Simulation summary

[r2SCAN meta-GGA] ordered Sc2Si1.5Ge0.5O7 in P1, #1: CBM effective mass = 2.71 m_0
[r2SCAN meta-GGA] Hf2PdGe2 in P4/mbm, In substituting for Ge, 1 in 12: a = 6.604 Å, unit cell dimension c = 4.051 Å, average distance from the dopant site to its 9 nearest neighbors = 2.811 Å, change in cell volume per atom = 1.628 %
[r2SCAN meta-GGA] MgZnSiO4 in Cm, #8, neutral silicon vacancy (site 2 of 2), cell size N_atoms = 28: average displacement of first-nearest-neighbor atoms away from the defect site = 0.322 Å, maximum change in position of a host atom = 0.660 Å
[SevenNet-0 (machine-learned potential)] zirconium tantalum platinum germanide (Zr3TaPt2Ge4) in Cm, #8: polycrystalline shear modulus in the Voigt-Reuss-Hill approximation = 21.46 GPa, Young's modulus (Voigt–Reuss–Hill average) = 61.12 GPa, highest zone-center phonon frequency of the computed cell = 263.8 cm⁻¹, νH = 0.424, longitudinal sound velocity vl (polycrystalline) = 3.953 km s⁻¹, transverse wave speed cT in a polycrystalline solid = 1.434 km s⁻¹